Simulation summary

With PBEsol+SOC, we obtain for WPt (space group #38) a theoretical band gap of 0.0 eV. Calculations on Ga7AlAs7Sb (space group #160) with DFT-PBEsol yield an energy of formation of -0.3 eV/atom. Calculations on AuCuAl2Se4 (space group #82) with DFT-r2SCAN yield an energy of formation of -0.7 eV/atom. Calculations on Nb3TiMo4 (space group #123) with DFT-HSE06 yield a theoretical band gap of 0.0 eV.